Formula & System & Functional & Remark & Result \\
\hline
Cu(100) (clean surface) & ordered monolayer of the alkyne C20H38 (R-C≡CH → RCC* + ½ H2, R = octadecyl) & r2SCAN+rVV10 on rev-vdW-DF2 geometries & this kind of calculation missed its lab check & surface coverage that minimizes the energy per molecule (out of 3.94, 4.51 and 5.26) 3.94 molecules/nm² \\
(-111) face of bare monoclinic HfO$_2$ & ordered monolayer of the phosphonic acid C18H39O3P (R-PO(OH)2 → RPO3H* + H*, R = octadecyl, H* on a surface anion) & r2SCAN+rVV10 on rev-vdW-DF2 geometries & this kind of calculation missed its lab check; at one density or more, a proton has passed between the heads, so the equation gives their average form; at one density or more, protons moved, so the layer isn't quite the equation's product & optimal packing density in terms of energy per molecule, comparing 2.29 and 4.58 2.29 molecules/nm² \\